Calculated properties

When PNO2F6 [C2/m] (+2% biaxial strain in the (001) plane) is calculated with HSE06+D3, the volume is 12.5 Å³/atom.
We ran PET-OMat-S (machine-learned potential) on Au2GeSe3 [Imm2, orthorhombic] (remark: without LO-TO splitting) and found that its highest zone-center phonon frequency is 225 cm-1.